Simulation summary

* amorphous In-Zn oxide (In:Zn = 2:1), In atom (neighbours O at 2.15, 2.15, 2.22, 2.33 and 2.44 Å; H at 1.91 Å; nearest metal Zn at 3.16 Å; 1.91 Å from the defect) at interstitial H (charge -1; as H on metal; nearest metals In at 1.9 Å, In at 2.1 Å, In at 3.6 Å, In at 3.7 Å and In at 3.8 Å): r²SCAN (remark: not checked against measurements; a learned potential made the glass; usually not the lowest form at this charge; without the cell's charged background, about 0.2 eV higher per unit of positive charge; with the core hole its sign may differ) In 1s binding energy shift in the initial-state approximation, relative to the In mean in the pristine film 0.21 eV, initial-state In 1s core-level binding energy shift relative to the same atom in the defect-free structure -0.03 eV
* I adsorbed on clean Cu(110), coverage 11.2 nm⁻², removal of one surface atom as CuI(g), cell area 0.72 nm²: r2SCAN+rVV10 (remark: not checked against measurements; a rebuilt layer, which a real surface needn't reach; an upper bound) E_rem, lowest value among the sites found, any ligands sourced from the surface 2.78 eV
* amorphous indium gallium zinc oxide with an atomic ratio of In:Ga:Zn = 4:2:3, O atom (neighbours Zn at 2.01 Å (which has 5 O), In at 2.11 Å (5 O), In at 2.12 Å (5 O), Ga at 2.15 Å (5 O); 2.77 Å from the defect) at an O vacancy (charge +2; the missing O was bonded to 2 In and 1 Ga; nearest metals In at 2.3 Å, In at 2.3 Å, Ga at 2.4 Å, Zn at 2.6 Å and Zn at 3.4 Å): r²SCAN (remark: such values missed their lab check; a learned potential made the glass; the sign means little, as η is near 1) oxygen-17 quadrupolar coupling C_Q -2.70 MHz, asymmetry η_Q of the quadrupole coupling tensor 0.84
* the reaction Si2H6* → SiH3SiH2* + H* on Mo(110) precovered with 5.3 Cl per nm², 1.12 nm² cell: RPBE//rev-vdW-DF2 (remark: an adsorbate has partly split; it may split as it lands; the top lies below the separated reactants or products) transition-state energy relative to the adsorbed reactant 0.05 eV
* cubic CaF2, S_F center: r2SCAN with HSE06 band edges (remark: a charge may not be stable; the host's gap may be too narrow; this method missed its lab check) trap level E_t − E_v (2+/+) 2.61 eV, trap depth E_c − E_t (2+/+) 6.84 eV
* Ir (Fm-3m), Al substituting for Ir at an intrinsic stacking fault (ISF) on (111): r²SCAN aluminum Bader net charge at the nearest site to the fault plane 2.32 e, nearest-neighbour distance of Al at the site closest to the fault plane 2.697 Å, Bader charge of Al far from the fault 2.32 e, distance between Al and its closest neighboring atom, far from the fault 2.703 Å, relaxation volume at a bulk-like site far from the fault plane -0.7 Å³
* low-density amorphous InGaZnO4 (5.24 g/cm³), O atom (bonded to 1 In, 1 Ga and 1 Zn at 1.80 to 2.09 Å), undefected host, quenched structure no. 6: HSE06 on r2SCAN geometries (remark: such values missed their lab check; a learned potential made the glass; the sign means little, as η is near 1) oxygen-17 quadrupolar coupling C_Q 4.80 MHz
* SiN(ads) → N(ads) + Si(ads) on NiSi(111) (Ni/Si termination): harmonic transition-state theory on optB88-vdW//rev-vdW-DF2 (remark: the same calculation in rev-vdW-DF2 missed its lab check on barriers; a lower minimum than the products' lies just after the saddle) log₁₀(k_−1/s⁻¹), reverse step, per site with θ = 1 for each reacting adsorbate, T = 300 °C 2.9
* niobium substituted on the zirconium site at the 180° domain wall on (010) in ferroelectric Pca2_1 ZrO2, tetragonal mode in antiphase across the wall, in-register polar layers (Pbca-like), +1 charge state, defect position (0, 0, 0) in nonpolar parent cell units, one defect every 54 Å² of wall, wall motion via oxygen crossing the cation layer: r2SCAN+rVV10 (remark: not checked against measurements; uncorrected for its images' field, which can attract the wall) migration barrier for the domain-wall step through the defect, easier direction 0.699 eV, activation energy for the domain wall to step through the defect (harder direction) 0.706 eV, highest overall energy barrier for domain-wall motion past the defect in the easier direction 0.756 eV, overall activation energy for the domain wall to cross the defect, harder direction 0.757 eV
* a-SiO2 (normal density, bond-switching model), one NH3 molecule, site of lowest insertion energy in one supercell, nearest atom of the unperturbed glass 2.28 Å from its center, tightest contact N–Si 2.01 Å: r2SCAN on r2SCAN+rVV10 geometries (remark: not checked against measurements; the glass is a bond-switching model) incorporation energy E_inc (free-gas reference, negative means bound) -0.43 eV
* Mo3Al (Pm-3n), Mo lattice sites left vacant at random, c = 12.0/100 per lattice site, or 16% relative to Mo sites only: PBEsol typical nearest-neighbor distance d(Al–Al) 4.03 Å, typical separation of Al from its nearest Mo neighbour 2.65 Å, typical nearest-neighbor distance d(Mo–Mo) 2.43 Å
* c-Ge (Fd-3m) at a substitutional Al doping level of 8.1×10²⁰ cm⁻³ (atomic fraction 1.85%), neutral dopants arranged periodically, fixed undoped r2SCAN cell, without spin-orbit interaction, E_c evaluated at L: LAK on r2SCAN geometries (remark: the same calculation in HSE06 missed its lab check) calculated shift in bandgap energy from the undoped to the doped crystal (host-like band edges) -0.021 eV
* amorphous HfO2 film surface with an areal OH density of 6.7/nm², reaction O-H* + MoO2Cl2 → O-MoO2Cl* + HCl at a full inhibitor layer of butanethiol (bound by BuSH + OH* → C4H9S* + H2O; 3.3 per nm²), supercell area of 1.19 nm²: rev-vdW-DF2//r2SCAN+rVV10 (remark: not checked against measurements; one patch of a glass that a learned potential made; the top may be a constrained point on the way into the layer) saddle-point energy relative to the isolated reactants -0.13 eV, inhibitor-induced shift in transition-state energy (inhibited minus uninhibited surface, each at its best site) 0.67 eV
* the gas-phase ion-pair formation e⁻ + SiPh(OMe)2 → Si(OMe)2⁺ + Ph⁻ + e⁻: ωB97M-V//ωB97X-D3(BJ) (remark: not checked against measurements) thermochemical threshold at 0 K 9.47 eV
* the gas-phase dissociative electron attachment e⁻ + MgH(OiPr) → Mg(OiPr)⁻ + H: ωB97M-V//ωB97X-D3(BJ) (remark: not checked against measurements) thermochemical threshold at 0 K 1.78 eV
* hydroxyl-terminated alpha-Al2O3 (0001) (15.3 bridging OH per nm²) at a HCl coverage of 0.7 per nm², cell area 1.37 nm²: HSE06//r2SCAN+rVV10 change in vacuum level on surface modification, aligned to the potential in the slab interior 1.11 eV
* copper on the gallium site with added hydrogen near the interface of a-Al2O3 on a-InGaZnO4, 1.9 Å into the a-InGaZnO4 from interface 1: HSE06 (remark: one site in one model; an unsure charge correction; not checked against measurements) E_bind of H (isolated-atom reference, positive = stable against loss of the atom), same charge -1 with and without the atom 3.12 eV, E_b(H) at E_F = E_C of a-InGaZnO4 (vs. free H atom, E_b > 0 means bound) 3.46 eV
* atomic H on the hydroxylated monoclinic ZrO2(001) surface carrying 7.5 bridging OH groups per nm², surface concentration 0.93E14 cm-2: RPBE-D3//r2SCAN+rVV10 (remark: not checked against measurements) adsorption energy (negative if bound) -0.82 eV, E(adsorbate/surface) − E(surface) − ½E(H2) 1.47 eV
* bare Si(100), with buckled dimers (p(2×2)), N atom (bonded to 2 C and Si, and to Si of the surface) of intact adsorbed SiH3(NEt2), coverage 0.85 per nm²: r2SCAN on r2SCAN+rVV10 geometries (remark: at best metastable, as a reacted form is lower) ground-state QTAIM charge of N -1.59 e, net Bader charge of the core-ionized nitrogen atom, core-hole charge included -1.39 e, increase in the adsorbate's Bader electron population with the core hole (an overestimate of the charge transfer) 0.29
* clean (0001) facet of Ru, reaction RuCpEt(CO)2 → Ru(C5H5)Et(CO)* + CO* (RuCpEt(CO)2 = dicarbonyl(cyclopentadienyl)(ethyl)ruthenium) at a full inhibitor layer of bis(dimethylamino)dimethylsilane (bound by SiMe2(NMe2)2 → SiC6H17N2* + ½ H2; 1.9 per nm²), less one molecule per cell,, supercell area of 1.57 nm²: optB88-vdW//r2SCAN+rVV10 (remark: not checked against measurements; an unconfirmed saddle) saddle-point energy relative to the isolated reactants -2.05 eV, E_a from the adsorbed state 0.03 eV, inhibitor-induced shift in transition-state energy (inhibited minus uninhibited surface, each at its best site) 0.51 eV
* amorphous-phase In2O3, O atom (of a hydroxyl; neighbours In at 2.20 Å (which has 4 O), In at 2.50 Å (6 O), In at 2.52 Å (6 O); H at 0.993 Å; 0.99 Å from the defect) at interstitial H (charge -1; as a hydroxyl; nearest metals In at 2.3 Å, In at 2.6 Å, In at 2.7 Å, In at 2.8 Å and In at 3.0 Å): LAK ΔSCF on r2SCAN geometries (remark: a learned potential made the glass; it may ionize in a larger cell; metals trap two of the electrons, and in HSE06 such forms are almost never as stable as charge +1; includes a lasting rearrangement of the glass; without the cell's charged background, about 0.2 eV higher per unit of positive charge) O 1s core-level shift (CLS) from the mean O binding energy in the pristine film 1.05 eV
* AlSb (F-43m), Ti on Al's site: r2SCAN+rVV10 nearest-neighbor Ti-Sb distance (charge state +1) 2.71 Å, displacement of Ti from the lattice site in charge state +1 0.11 Å, nearest-neighbor Ti-Sb distance (charge state 0) 2.71 Å, displacement of Ti from the lattice site in charge state 0 0.12 Å, nearest-neighbor Ti-Sb distance (charge state -1) 2.72 Å, displacement of Ti from the lattice site in charge state -1 0.03 Å
* wurtzite ZnO, La_Zn center, in the q = +1 charge state: r²SCAN on-site IFC of La (softest axis) 13.6 eV/Å², intermediate principal on-site spring constant k_mid of lanthanum 15.9 eV/Å², largest eigenvalue of the on-site force-constant matrix of La 15.9 eV/Å²
* the gas-phase dissociative electron attachment e⁻ + Si(OMe)3(OPh) → Si(OMe)2(OPh)⁻ + OCH3: B2GP-PLYP-D3(BJ)//ωB97X-D3(BJ) (remark: not checked against measurements) thermochemical threshold at 0 K 3.57 eV
* isolated bromine adatom on an unsupported 2H-WSe2 monolayer: dielectric-dependent range-separated hybrid r2SCAN (remark: such values missed their lab check) trap level E_t − E_v (0/-) 1.17 eV, trap depth E_c − E_t (0/-) 1.41 eV, (0/-1) charge transition level relative to the vacuum level -4.60 eV
* the reaction COOH* → CO2* + H* on Si-terminated CoSi2(111): harmonic transition-state theory on optB88-vdW//rev-vdW-DF2 (remark: the same calculation in rev-vdW-DF2 missed its lab check on barriers) log10 of the forward rate constant in s⁻¹ at 200 °C 4.1, log10 of the forward rate constant in s⁻¹ at 300 °C 5.7, log10 of the forward rate constant in s⁻¹ at 400 °C 6.8, log₁₀(k_−1/s⁻¹), reverse step, per site with θ = 1 for each reacting adsorbate, T = 300 °C 1.9
* an isolated pair of neutral Ni and As atoms, lowest electronic state found, the interaction energy over the bare nuclei's repulsion: scalar-relativistic r2SCAN (remark: not checked against measurements) screening function Φ(R = 0.6 Å) 0.0364, screening function Φ(R = 0.7 Å) 0.0246, screening function Φ(R = 0.8 Å) 0.0167, screening function Φ(R = 0.9 Å) 0.0111, screening function Φ(R = 1 Å) 0.00722, screening function Φ(R = 1.1 Å) 0.00470
* gas-phase ion-pair formation e⁻ + Mo(iPrCp)2H → Mo(iPrCp)2⁺ + H⁻ + e⁻: r2SCAN-D4//ωB97X-D3(BJ) (remark: not checked against measurements) thermochemical threshold at 0 K 7.56 eV
* the aqueous equilibrium [MoO4]²⁻ + C4H6O5 ⇌ [MoO2(C4H3O5)(OH)]²⁻ + H2O, ligand, in any protonation state: L-malate: r2SCAN-D4/SMD//B3LYP-D4 with 12 explicit outer waters (remark: not checked against measurements, and ωB97M-V/SMD's mean absolute error on binding constants is 1.8 log units) common logarithm of the reaction equilibrium constant at 25 °C 4.7
* borophosphosilicate glass with three B and two P to 14 Si (modelled as Si28B6P4O75), reaction B-O + HF → B-F + H-O of one molecule with one B-O bond, at the bond with the lowest transition state found: PBE0-D3(BJ) on r2SCAN+rVV10 geometries (remark: barely checked against measurements; the glass is a bond-switching model; probably about 0.2 eV too low, to judge by coupled cluster on molecules; the molecule may have easier ways to react; the attacked bond doesn't fully break) barrier height from the molecule's lowest-energy configuration adjacent to the bond 1.00 eV
* Σ13 (431)[-111] symmetric tilt grain boundary in rock-salt MgO: r²SCAN smallest Mg-Mg interatomic spacing 2.56 Å, minimum Mg–O interatomic distance 1.94 Å, smallest O-O interatomic spacing 2.52 Å
* formation of TiF3 and HF from TiF4 and a free H atom via gas-phase abstraction: CCSD(T)//ωB97X-D3(BJ) (remark: the same calculation in ωB97M-V missed its lab check on activation energies; its basis overbinds saddles with such heavy atoms, so the barrier is probably too low) 298 K activation enthalpy for the doublet channel measured from the separated-reactant asymptote 87.3 kJ/mol